At the r2SCAN+rVV10 level, monoclinic cesium potassium tin phosphide (Cs3K2SnP3) (P2_1/c, no. 14) shows a net spin moment of 0.0 μB per atom. At the r2SCAN level, MnP-type RuAs shows a formation energy of -0.3 eV per atom.